Calculated properties

Q: What does r2SCAN+rVV10 give for a gain peak (mostly the C-H stretch of CH bonded to two C and Hf) in the infrared difference spectrum (after less before, reacting groups only, field normal to the surface, 20 cm-1 line width) of the step O-H* + Hf(MeCp)2Me(OMe) → O-Hf(MeCp)Me(OMe)* + MeCpH on (101)-oriented alpha-cristobalite SiO2 with 4.9 Q3 Si-OH surface sites per nm² (cell area 1.6 nm²) (remark: such values missed their lab check in r2SCAN+rVV10; the product may have lower forms)?
A: The ω_harm is 3195 1/cm.

Task: estimate the r2SCAN+rVV10 result for HfCp(NMe2)3 adsorbed on amorphous HfO2 with 6.7 F per nm² (adsorbed without dissociation, 0.84/nm²) (remark: one small patch, and a learned potential made the glass; the surface is metastable, as it has a lower form).
Answer: surface preparation energy (distortion to the adsorption geometry) 0.58 eV, molecular deformation energy on adsorption 1.68 eV, interaction energy of the strained adsorbate and surface in the distortion/interaction analysis -4.62 eV and dispersion component of the adsorption energy from the nonlocal correlation functional -1.13 eV